First-principles data

compound, system, theory, length of the new Si-Ge bond in the product [Å]
otherwise H-covered Ge(001)-2×1, "reaction Si2H5* + H* → SiH2* + SiH4(g) (elimination from an adsorbed fragment; the group's SiH3 leaves with the other site's H, and its Si atom bonds to that site) at neighbouring atoms of two dimers in one row (Ge-Si2H5 and Ge-H), 2.56 nm² cell", r²SCAN+rVV10, 2.45